## cubic CoSi₂ (Fm-3m), O diffusing interstitially, in 1 bar H₂O + 1 bar H₂, dilute limit assumed, compound phases excluded
r²SCAN + harmonic transition-state theory results
remark: not checked against measurements; one saddle of the network is mostly a move of host atoms, with an assumed prefactor; one hop wasn't confirmed by a DFT saddle, so a barrier may be higher
common logarithm of the permeability coefficient in atoms per metre per second at 100 °C: -12.2
common logarithm of the permeability coefficient in atoms per metre per second at 400 °C: 2.5
common logarithm of the permeability coefficient in atoms per metre per second at 800 °C: 9.6